Computed values

GGA-PBE predicts that Al4Bi2O9 [Pbam] (-1% uniaxial strain along [010]) has a first-shell Bi bond distance (max.) of 2.397 Å and an average Poisson strain of 0.291 %. PBE+D3(BJ) gives BiSeI [Pnma] (+1.6% uniaxial strain along [010]) a first-shell Bi bond distance (max.) of 2.872 Å and an average Poisson strain of -0.550 %.